- Al1 Ga1 P1 Sb1 [#6]: DFT-r2SCAN lattice parameter a 6.719 Å, lattice constant b 4.090 Å, lattice parameter c 7.115 Å, ρ_calc 4.237 g/cm3, average nearest-neighbor distance ⟨dNN⟩ 2.440 Å, angle between the a and c axes of the conventional cell 90.18 deg
- Er1 O1 Sn1 [#129]: DFT-HSE06 net spin moment 1.01 μB per atom
- Ge2 S1 Se2 Sn1 [#5], ordered C2 structure with 50% unlike-atom pairs: DFT-PBEsol (remark: doubtful: it relaxed to a cell whose proportions differ from the given one's by over 8%) calculated Eg 0.00 eV
- N4 Nb1 Ti1 V2 [#123], +2% (110) biaxial strain, out-of-plane dimension fixed: PET-MAD-S 1.6 (machine-learned potential) energy difference ΔE with respect to the unstrained lattice 15.79 meV/atom, mean in-plane stress σ∥ (positive = tensile) 12.72 GPa
- MgCdS2 [P3m1], on the lattice of MgZnS2: DFT-HSE06 calculated Eg 3.38 eV
- Cr2 Fe1 O8 Sr1 [#164]: DFT-PBEsol net spin moment 0.33 μB per atom
- Ca1 Cu2 Mg1 P2 [#164]: PBEsol+D3(BJ) average DOS within approximately ±0.2 eV of the Fermi level 0.085 states/eV per atom
- Al1 Co1 Cr1 [#107]: MACE-MPA-0 (machine-learned potential) (remark: doubtful: it relaxed to a cell whose proportions differ from the given one's by over 8%) second-order elastic constant C44 136.7 GPa, ν (Hill average) 0.273, isotropic aggregate VP 6.000 km s⁻¹, polycrystalline transverse sound velocity 3.355 km s⁻¹, Debye temperature from elastic wave velocities 488.8 K
- Cd1 Cl1 S2 Sb1 [#12]: DFT-r2SCAN polycrystalline transverse sound velocity 2.060 km s⁻¹, Debye temperature from elastic wave velocities 235.3 K
- Fe1 Ge2 Lu1 [#63], -4.5% (001) biaxial strain, out-of-plane dimension fixed: MACE-MPA-0 (machine-learned potential) energy difference ΔE with respect to the unstrained lattice 36.22 meV/atom, mean in-plane stress σ∥ (positive = tensile) -8.992 GPa
- Ge1 In2 S1 [#43]: DFT-r2SCAN volume per atom 27.8 Å^3/atom
- Cd2 Mg6 S5 Te3 [#156], biaxially strained by -0.5% in the (0001) plane: DFT-HSE06 lattice parameter a 4.217 Å, lattice parameter c 27.93 Å, ρ_calc 3.528 g/cm3, average nearest-neighbor distance ⟨dNN⟩ 2.545 Å, shortest Mg nearest-neighbour distance 2.436 Å, longest Mg–neighbour distance in the first coordination sphere 2.794 Å
- Hf1 N4 Sc1 Ti2 [#10]: PET-OMat-S (machine-learned potential) volume per atom 10.6 Å^3/atom
- Hf1 Lu1 N1 O2 [#74]: TASK photon energy at which the absorption coefficient reaches 10 μm⁻¹ 4.060 eV, power reflection coefficient at 589 nm 16.16 %, n(589 nm) 2.344, extinction coefficient κ (λ = 589 nm) 0.007, n(193 nm) 2.512, extinction coefficient κ (λ = 193 nm) 1.155
- NiCuAl2 [P4/mmm], +1% biaxial strain in the (001) plane: DFT-r2SCAN volume per atom 12.4 Å^3/atom
- Al3 Pt2 [#164], -2.4% uniaxial strain parallel to [0001]: DFT-HSE06 calculated Eg 0.00 eV